[DFT (r2SCAN)] Ra3PaO6 (space group No. 148): nearest neighbours (Pa–O) = 2.16 Å, nearest neighbours (Ra–O) = 2.71 Å
[r2SCAN+rVV10] Li2BaGeTeS3 (space group Cm): hole mass (at 19° from the normal to the bc plane) = 0.58 m_e, hole mass (along b) = 1.1 m_e, hole mass (at 19° from c) = 2.3 m_e
[r2SCAN+rVV10] Rb2SrZn2Se4 (space group No. 12): electron mass (along b) = 0.21 m_e, electron mass (at 10° from [10−1]) = 0.27 m_e, electron mass (at 28° from [101]) = 0.29 m_e
[DFT (r2SCAN)] TiV2Pd (space group P42/mmc) (remark: metallic, and in good metals electrons carry most of the heat): bulk over shear modulus = 1.98, longitudinal sound speed = 5.79 km/s, transverse sound speed = 3.18 km/s, mean sound speed = 3.54 km/s, Debye temperature = 432 K, minimum lattice thermal conductivity = 1.1 W/(m K)
[DFT (r2SCAN)] LuInO3 (space group No. 185): shear modulus = 65.3 GPa, Young's modulus = 173 GPa, Poisson ratio = 0.33, density = 8.29 g/cm³, hydrostatic bulk modulus = 166 GPa, universal anisotropy index = 0.14; vs expt.: density 8.3 g/cm³
[r2SCAN+rVV10] Mg3SnBr8 (space group No. 166): mean electron mass = 0.62 m_e
[DFT (r2SCAN)] KRu2P2 (space group No. 139): wavelength (dip in reflectance) = 670 nm, reflectance (dip in reflectance) = 28 %
[r2SCAN+rVV10 shifted to the HSE06 gap] CsLiPbS2 (space group No. 12): refractive index at long wavelengths = 2.21, electronic permittivity = 4.87, refractive index at 589 nm = 2.36, birefringence at long wavelengths = 0.042, birefringence at 589 nm = 0.077, onset of direct absorption at 1 per μm = 2.69 eV
[DFT (r2SCAN)] Ba12IrAg6 (space group R-3): volume = 45 Å³/atom
[r2SCAN+U+rVV10] Mn(OH)Br (space group No. 186): quadrupole coupling size (O) = 5.95 MHz, highest NQR line (O) = 1.79 MHz, field gradient Vzz (H) = 4.07 ×10²¹ V/m², field gradient's asymmetry (H) = 0.00, quadrupole coupling size (H) = 0.281 MHz, highest NQR line (H) = 0.211 MHz
[DFT (r2SCAN)] Pd4Au2Ga (space group No. 1): mean Bader basin volume (Pd) = 15.7 Å³, mean Bader basin volume (Au) = 17.7 Å³, mean Bader basin volume (Ga) = 11.6 Å³
[DFT (r2SCAN)] ScRhIrAl (space group No. 216): elastic constant (C11) = 341 GPa, elastic constant (C12) = 123 GPa, elastic constant (C44) = 104 GPa
[DFT (r2SCAN)] Hf6ZrNb (space group No. 38): nearest neighbours (Hf–Nb) = 2.94 Å, nearest neighbours (Hf–Hf) = 2.98 Å, nearest neighbours (Hf–Zr) = 3.08 Å
[DFT (r2SCAN)] UON (space group No. 62): electron density of states mass = 13 m_e, effective density of conduction states at 300 K = 1.2e+21 per cm³, distance to the next conduction band of its spin = 0.00 eV, hole mass = 5.1 m_e, hole density of states mass = 4.9 m_e, effective density of valence states at 300 K = 2.7e+20 per cm³
[DFT (r2SCAN)] Sc3Hf5As8 (space group No. 166): mean interband ε2 from 800 to 2500 nm = 9.3
[DFT (r2SCAN)] Pt3Se2 (space group R32): nearest neighbours (Pt–Se) = 2.52 Å
[r2SCAN shifted to the HSE06 gap] LaAlV2O8 (space group No. 164): refractive index at 589 nm (across c) = 2.02, refractive index at 589 nm (along c) = 2.04
[r2SCAN+rVV10] Cs4RuO4 (space group No. 12): volume = 24 Å³/atom
[DFT (r2SCAN)] Ca2MoNi3P4 (space group No. 115): mean interband ε2 from 800 to 2500 nm = 22
[r2SCAN with spin–orbit coupling] C18H28Br2O2 (space group P-1): valence spin splitting = 0.00 meV, valence spin splitting coefficient α = 0.00 eV Å, conduction spin splitting = 0.00 meV, conduction spin splitting coefficient α = 0.00 eV Å
[DFT (r2SCAN)] Sc4HfN4 (space group No. 87): quadrupole coupling size (Hf) = 3975 MHz, highest NQR line (Hf) = 852 MHz, field gradient Vzz (N) = -0.83 ×10²¹ V/m², field gradient's asymmetry (N) = 0.13, quadrupole coupling size (N) = 0.410 MHz, highest NQR line (N) = 0.321 MHz
[hybrid DFT (HSE06)] Ba3Pu2MoO9 (space group No. 10): calculated least direct gap = 0.53 eV
[DFT (r2SCAN)] BaSr2TiO5 (space group No. 71): electron mass (along a) = 1.4 m_e, electron mass (along c) = 3.4 m_e, electron mass (along b) = 3.5 m_e
[DFT (r2SCAN)] Ti4AuInC2 (space group No. 187): nearest neighbours (Ti–C) = 2.11 Å, nearest neighbours (Ti–Au) = 2.86 Å, nearest neighbours (Ti–In) = 3.02 Å